Calculated properties

formula; symmetry; system; method; DOS within ~0.4 eV of E_F [states/eV per atom]
TiPdGe; P-62m; Sb atom occupying a Pd lattice site, 11.1% Sb; hybrid DFT (HSE06); 0.447